Computed values

r²SCAN+U gives HgCo(CO<sub>3</sub>)<sub>2</sub> in R-3 an energy above hull of 0.0 meV/atom, a density of 5.86 g/cm³ and a formation energy with spin-orbit coupling of -1.314 eV/atom. r²SCAN gives Sr<sub>3</sub>GaSn<sub>2</sub> in Pnma a plasma frequency of 1.81 eV, a rms Fermi velocity of 2.84 ×10⁵ m/s, a resistivity times mean free path of 46.7 ×10⁻¹⁶ Ω m², a lowest plasma frequency of 0.73 eV, a highest plasma frequency of 2.93 eV and a resistivity times mean free path along best axis of 19.3 ×10⁻¹⁶ Ω m². r²SCAN+rVV10 predicts that La3BiO4Br4 in Pmm2 has an electron mass (along c) of 0.80 m_e, an electron mass (along a) of 1.4 m_e and an electron mass (along b) of 1.9 m_e. r²SCAN predicts that YZrRuIr in P4mm has a states at the Fermi level per eV per atom of its element (Y 4d) of 0.19, a states at the Fermi level per eV per atom of its element (Zr 4d) of 0.15, a states at the Fermi level per eV per atom of its element (Ru 4d) of 0.15 and a states at the Fermi level per eV per atom of its element (Ir 5d) of 0.36.